First-principles data

MgZn3O4 (P3m1), -1.2% biaxial strain in the (0001) plane | RPBE (remark: doubtful: the differences between the cells may be largely numerical noise or rounding) | effective mass of electrons: 0.24 m0
Li2TaSbO6 (#148) | PBE | elastic Debye temperature θD: 598.8 K
wolframite-type ScTaO4 (P2/c) | PET-OMat-S (machine-learned potential) | volume per atom: 12.0 Å³ per atom
RuPt4 (I4/mmm), +1.5% biaxial strain in the (001) plane | PBE (remark: doubtful) | DOS near EF (about ±0.2 eV): 1.312 states/eV per atom | strain-induced change in total energy: 7.215 meV atom⁻¹
InS, ultrathin sheet, +1.5% in-plane uniaxial strain perpendicular to the shortest lattice vector | rev-vdW-DF2 | ionization energy: 6.63 eV
ordered SnS0.5Se0.5 (#31) | rev-vdW-DF2 | longest S bond length in the first coordination shell: 2.712 Å
ordered Ba0.5Sr0.5Hf0.5Ti0.5O3 (#8), [001] axis strained by +2%, remaining dimensions unchanged | PET-MAD-S 1.6 (machine-learned potential) | strain-induced change in total energy: 4.932 meV atom⁻¹ | σ (uniaxial, tension positive): 5.819 GPa
BaPbHf2O6 (#123) | SevenNet-0 (machine-learned potential) (remark: without LO-TO splitting) | highest-frequency Γ mode without LO–TO splitting: 730 1/cm
CoBi2GeO6 (#146) | LDA+U | magnetic moment per atom: 0.30 μB/atom
Zr (#225) | revPBE | DOS near EF (about ±0.2 eV): 1.554 states/eV per atom | Fermi velocity averaged over the Fermi surface: 4.653 10⁵ m/s
TlIn (#227) | LDA | E_form: 0.02 eV per atom
Nb3WC2 (Cm), -1% uniaxial strain along [001] | r2SCAN | DOS near EF (about ±0.2 eV): 0.401 states/eV per atom | strain-induced change in total energy: 1.680 meV atom⁻¹ | σ (uniaxial, tension positive): -3.882 GPa
CdHg4S5 (P3m1) | PET-OMat-S (machine-learned potential) | stiffness matrix element C44: 14.16 GPa | Voigt-Reuss-Hill Poisson ratio ν_VRH: 0.356 | longitudinal wave velocity of the polycrystalline aggregate: 3.291 km/s | polycrystalline transverse sound velocity: 1.556 km/s | elastic Debye temperature θD: 174.1 K
InGaS2, sheet, -2% biaxial strain in its plane | WC (remark: doubtful) | harmonic average of the effective mass of holes over crystal directions: 3.239 m0
Ge3N2P2 (#11) | vdW-DF-cx | theoretical lowest direct bandgap: 0.922 eV
Mo4Se3S5 (Cm) | r2SCAN+rVV10 | harmonic average of the effective mass of holes over crystal directions: 0.803 m0
Zr3Si3P8 (#174) | PBEsol | DOS near EF (about ±0.4 eV): 0.363 states/eV per atom
Sr2HfZrO6 (Fm-3m) | PET-OMAD-S+D3(BJ) (machine-learned potential) | volume per atom: 13.7 Å³ per atom
LiCaGa (#187), under biaxial strain of -0.8% in the (0001) plane | PET-OMat-S (machine-learned potential) | strain-induced change in total energy: 0.597 meV atom⁻¹ | average in-plane normal stress (+ tensile, − compressive): -0.483 GPa
Ag2PbGeS4 (C2/m) | LAK | DOS near EF (about ±0.2 eV): 0.279 states/eV per atom
Ag6InSi (#123), under biaxial strain of +1% in the (001) plane | r2SCAN | lattice strain perpendicular to the (001) planes: -1.368 %
YAl3O6 (#146), [0001] axis strained by -3.6%, remaining dimensions unchanged | LDA | lowest zone-centre optic mode frequency (negative when imaginary): 167.0 1/cm
HgTi3 (#221) | PBEsol | DOS near EF (about ±0.2 eV): 1.181 states/eV per atom | Fermi velocity averaged over the Fermi surface: 2.327 10⁵ m/s
c-Na3SbS4, 0.5 GPa | HSE06@PBE | theoretical lowest direct bandgap: 3.113 eV